According to DFT-r2SCAN, the (N<sub>O</sub> + Ti<sub>Hf</sub>) complex in monoclinic HfO<sub>2</sub> (q = -1, 4-fold coordinated O site, host O–Hf bond lengths 2.14–2.25 Å) has a Bader effective charge of an individual Hf atom at a distance of 3.0 Å from the defect center of 2.62 e, a Bader effective charge of an individual O atom at a distance of 3.1 Å from the defect center of -1.27 e, a Bader effective charge of an individual O atom at a distance of 3.2 Å from the defect center of -1.29 e, a ⟨q<sub>Bader</sub>⟩ over 2 O atoms at 3.3 Å from the defect centre of -1.29 e, a Bader effective charge of an individual O atom at a distance of 3.4 Å from the defect center of -1.35 e and a Bader effective charge of an individual O atom at a distance of 3.6 Å from the defect center of -1.36 e.